Simulation summary

Within DFT (PBEsol), CdPb₄STe₄ [R3̄m] is found to have a C13 of 39.17 GPa, a C33 of 67.72 GPa, a C44 of 27.37 GPa, a Poisson's ratio (Voigt–Reuss–Hill average) of 0.315, a speed of sound (longitudinal, polycrystalline) of 3.094 km s⁻¹ and a transverse wave speed cT in a polycrystalline solid of 1.609 km s⁻¹.
the BaF₆Os (112̄0) surface [R3̄m] (d_slab = 7.5 Å) was studied in HISS, where its E_vac − E_VBM equals 7.55 eV.